When a slab cut parallel to the (110) plane of Zn<sub>2</sub>CuRu (≈8 Å thick, Cu → Ni substitution at the outermost Cu sites) is calculated with AM05, the density of states within about 0.2 eV of the Fermi level is 0.983 states/eV per atom.
When the (100) surface of BaCaPt (space group P4/nmm) (9.4 Å film) is calculated with HSE06, the density of states within about 0.2 eV of the Fermi level is 0.425 states/eV per atom.
When a (010)-oriented surface of Pd<sub>3</sub>Te<sub>2</sub> (space group Ibam, no. 72) (16.4-Å-thick slab) is calculated with r2SCAN, the density of states within about 0.2 eV of the Fermi level is 0.585 states/eV per atom.
We ran PBEsol on the (10-11) surface of W7Cr6 (space group R-3m) (8.2 Å film) and found that its density of states within about 0.2 eV of the Fermi level is 1.149 states/eV per atom.
We ran HSE12s on the (001) surface of SrMg4Ag2 (space group P42/mnm) (6.8 Å film) (remark: doubtful) and found that its density of states within about 0.2 eV of the Fermi level is 0.406 states/eV per atom.
We ran PBEsol on a (001)-oriented surface of YPo (space group Fm-3m, no. 225) (12.5-Å-thick slab) and found that its density of states within about 0.2 eV of the Fermi level is 0.641 states/eV per atom.
When a (010)-oriented surface of Al<sub>3</sub>Au<sub>2</sub>RhZrHf<sub>2</sub> (space group Amm2, no. 38) (17.4-Å-thick slab) is calculated with PBEsol, the density of states within about 0.2 eV of the Fermi level is 0.560 states/eV per atom.
We ran r2SCAN on a slab cut parallel to the (110) plane of CdBa (≈9 Å thick, Ba → Ca substitution at the outermost Ba sites) and found that its density of states within about 0.2 eV of the Fermi level is 0.789 states/eV per atom.
We ran LDA on a (001)-oriented surface of Ti<sub>2</sub>Ge (space group I4/mmm, no. 139) (7.1-Å-thick slab) and found that its density of states within about 0.2 eV of the Fermi level is 1.495 states/eV per atom.
When a (001)-oriented surface of CuZrSi (space group Pnma, no. 62) (10.8-Å-thick slab) is calculated with r2SCAN, the density of states within about 0.2 eV of the Fermi level is 0.605 states/eV per atom.
We ran MS-B86bl on the (001) surface of AmP (space group Fm-3m) (8.4 Å film) and found that its density of states within about 0.2 eV of the Fermi level is 1.525 states/eV per atom, its spin polarisation near the Fermi level is 99.97 % and its largest spin moment on one atom is 6.220 μB.
We ran r2SCAN on a (010)-oriented surface of Ni<sub>3</sub>CoFe<sub>2</sub> (space group Cmmm, no. 65) (5.2-Å-thick slab) and found that its density of states within about 0.2 eV of the Fermi level is 0.872 states/eV per atom and its largest spin moment on one atom is 3.263 μB.